| Compound | Space group | Case | Theory | Remark | Result |
|---|---|---|---|---|---|
| m-ZrO₂ | - | point defect Sb(Zr), in the q = +1 charge state | r²SCAN | - | nearest-neighbor Sb–O distance 1.96 Å; Sb–O stretching force constant for the nearest O atom 12.0 eV/Å²; 2nd shortest Sb-O interatomic distance around Sb 1.98 Å; k_stretch(Sb–O) for the 2nd closest O atom to Sb 10.5 eV/Å²; Sb–O distance (3rd to 5th nearest O atoms) 2.03 Å; Sb–O bond-stretching force constant k (3rd–5th closest O atoms) 7.6 eV/Å² |
| GaInZnO₄ | R3m | point defect Sb(Ga), ordered structure, neutral charge state | HSE | its small supercell probably lowers the symmetry | Sb–O distance (4th nearest O atom) 2.12 Å; Sb–O stretching force constant for the 4th nearest O atom 5.5 eV/Å²; Sb–O distance (5th nearest O atom) 2.13 Å; Sb–O stretching force constant for the 5th nearest O atom 4.3 eV/Å² |
| β-Ga₂O₃ | - | point defect Sb(Ga), octahedral Ga site, +2 charge state | r²SCAN | - | d_Sb–O (3 nearest O) 1.97 Å; radial force constant kr between Sb and each of its 3 nearest O neighbours 13.5 eV/Å²; Sb–O distance (4th nearest O atom) 2.00 Å; Sb–O stretching force constant for the 4th nearest O atom 10.8 eV/Å²; distance from Sb to each of its 5th through 6th closest O neighbors 2.02 Å; radial spring constant between antimony and the 5th to 6th closest oxygen atoms 8.9 eV/Å² |